First-principles data

Fe3 Mn1 (Pm-3m) by OFR2 -> DOS within ~0.2 eV of EF 0.843 states/eV per atom, average Fermi velocity 3.036 10⁵ m/s, spin polarisation near the Fermi level -39.67 %, largest atomic spin magnetic moment 3.362 μB
Cl2 H1 Tl1 (R-3m) by DFT (PBEsol) -> C13 14.90 GPa, C33 24.14 GPa, C44 0.80 GPa, Poisson's ratio νH in the Hill approximation 0.460, longitudinal sound velocity vl (polycrystalline) 2.156 km/s, speed of sound (shear waves, polycrystal) 0.590 km/s
Ag3 Cd1 Pt6 (Pm), ε_biax = +2.25% in the (010) plane by HSE06 hybrid DFT (remark: doubtful) -> strain energy Es 15.37 meV per atom
AlB2-type zirconium diboride (P6/mmm), ε_biax = -1% in the (10-10) plane by r2SCAN meta-GGA (remark: without LO-TO splitting) -> highest optical phonon frequency at Γ 802 cm-1
MgY2SiO6 (R-3) by DFT (PBEsol) -> cell volume per atom 10.2 Å³/atom
Cu3 Rh1 Ti4 (P4mm) by HSE06 hybrid DFT -> cell volume per atom 14.5 Å³/atom
Ti2Se3 (R-3c), +1% biaxial strain in the (0001) plane, other dimensions held by r2SCAN meta-GGA (remark: without LO-TO splitting) -> highest optical phonon frequency at Γ 319 cm-1
stannite Cu2CdSiTe4 (I-42m), -2% uniaxial strain along [100] by DFT (PBEsol) (remark: without LO-TO splitting) -> highest optical phonon frequency at Γ 351 cm-1